Crystal; Space group; System; Method; Remark; Result
FeMn2Ti3; P4/mmm, No. 123; +3% biaxial strain in (001), no Poisson relaxation; LDA (VWN); -; magnetic moment 0.2 μB/atom
AgLa2Mg; Fm-3m, No. 225; -; r²SCAN+SOC; -; formation energy -0.1 eV/atom
Au2Fe3MnC2; Pm, No. 6; -; PET-OMat-S (machine-learned potential); -; bulk modulus 176 GPa
RuAl3; P4/nmm; -; rev-vdW-DF2; -; density of states within about 0.2 eV of the Fermi level 0.517 states/eV per atom
As2Ga2AlSb5; R3m; -; PET-OMAD-S (machine-learned potential); -; formation energy 0.1 eV/atom
Ni3CoFe8; C2/m, No. 12; -; DFT-PBEsol; -; bulk modulus 206 GPa
rhombohedral GaLaO3; -; +1.2% (0001) biaxial strain; DFT-PBEsol; without LO-TO splitting; highest zone-center phonon 675 cm-1
Cu4ScLuO8; I-4, No. 82; -; MACE-MPA-0 (machine-learned potential); -; volume 10 Å³/atom
Zn2Hg2SnTe5; R3m, No. 160; -; DFT (LDA); -; volume 33 Å³/atom
Ti2CuB2; Cmmm; -; DFT-HSE06; without LO-TO splitting; highest zone-center phonon 865 cm-1
CdScCsCl6; P312, No. 149; -; DFT-PBEsol; -; "shear modulus (Hill average) 5.93 GPa; Young's modulus (Hill average) 15.86 GPa; elastic constant C11 30.60 GPa; elastic constant C12 15.68 GPa; elastic constant C13 11.49 GPa"
Ag2PbS2; P-3m1, No. 164; at the lattice parameters of BaAg2S2; DFT-r2SCAN; without LO-TO splitting; highest zone-center phonon 225 cm-1
In2AlAs2P; Cm; -; PBEsol0; -; theoretical band gap 2.0 eV
MnNiIrPt; Pmmm; on the lattice of VNiIrPt; DFT-HSE06; "doubtful; without LO-TO splitting"; highest zone-center phonon 269 cm-1
CuAuAgSbTe4; P222, No. 16; -; DFT-r2SCAN; without LO-TO splitting; highest zone-center phonon 151 cm-1
HfAgPtZn; I-4m2; -; DFT-HSE06; -; lowest optical phonon at the zone centre (negative if imaginary) 82.01 cm⁻¹